Computed values

formula; symmetry; case; theory; remark; vacancy–solute binding energy, positive for attraction [eV]
V2N; P-31m; Al migration by the vacancy mechanism, on V's site, paired with a vacancy of V; r2SCAN; not checked against measurements; 0.14
RuAl; Pm-3m; Ta migration by the vacancy mechanism, on Al's site, paired with a vacancy of Al; r2SCAN; "not checked against measurements; the vacancy wasn't relaxed in its final electronic state"; 0.01
WC; P-6m2, no. 187; Cu diffusion by exchange with a vacancy, substituting for C, as a complex with a vacant C site; PBEsol on r2SCAN geometries; not checked against measurements; 0.35
TiC; Fm-3m, no. 225; Co diffusion by exchange with a vacancy, substituting for C, as a complex with a vacant C site; RPBE on r2SCAN geometries; not checked against measurements; 0.22
NbN; P-6m2, no. 187; Cu diffusion by exchange with a vacancy, substituting for Nb, as a complex with a vacant Nb site; optB86b-vdW on r2SCAN geometries; not checked against measurements; 0.39
TaSi2; P6222; Ag migration by the vacancy mechanism, on Ta's site, paired with a vacancy of Ta; r2SCAN; not checked against measurements; 0.20
Al3Sc; Pm-3m, no. 221; In diffusion by exchange with a vacancy, substituting for Al, as a complex with a vacant Al site; r2SCAN; not checked against measurements; 0.19
Ti3SiC2; P63/mmc, no. 194; W diffusion by exchange with a vacancy, substituting for Si, as a complex with a vacant Si site; PBEsol on r2SCAN geometries; not checked against measurements; 0.02
WSi2; I4/mmm; Co migration by the vacancy mechanism, on Si's site, paired with a vacancy of Si; r2SCAN; "not checked against measurements; may not be converged with the cell's size; the lone guest isn't fully relaxed"; -0.24
CuAl2; I4/mcm, no. 140; Pd diffusion by exchange with a vacancy, substituting for Al, as a complex with a vacant Al site; r2SCAN; not checked against measurements; 0.13
TiAlN2; I41/amd, no. 141; Ni diffusion by exchange with a vacancy, atomically ordered alloy, impurity substituting for nitrogen and paired with a vacant nitrogen site; RPBE on r2SCAN geometries; not checked against measurements; 0.86
Ta2C; P-3m1, no. 164; Ag diffusion by exchange with a vacancy, substituting for Ta, as a complex with a vacant Ta site; RPBE on r2SCAN geometries; not checked against measurements; 1.04
NiAl; Pm-3m, no. 221; In diffusion by exchange with a vacancy, substituting for Al, as a complex with a vacant Al site; PBEsol on r2SCAN geometries; not checked against measurements; 0.38
Ti5Si3; P63/mcm, no. 193; Zn diffusion by exchange with a vacancy, substituting for Ti, as a complex with a vacant Ti site; r2SCAN; not checked against measurements; 0.22
Ta2AlC; P63/mmc, no. 194; Cu diffusion by exchange with a vacancy, substituting for Al, as a complex with a vacant Al site; PBEsol on r2SCAN geometries; not checked against measurements; -0.12
TiSi2; Fddd, no. 70; Pd diffusion by exchange with a vacancy, Si-site substitutional–vacancy pair, vacancy also on the Si site, a shortest and c longest axis; RPBE on r2SCAN geometries; not checked against measurements; 0.72